Formula, Space group, Functional, "Bandgap difference (lowest direct − fundamental, DD-r2SCANH) [eV]"
Cs2CaSnO4, "I-4, No. 82", DD-r2SCANH with spin-orbit coupling, 0.00
BaCd2P2, "P-3m1, No. 164", DD-r2SCANH with spin-orbit coupling, 0.08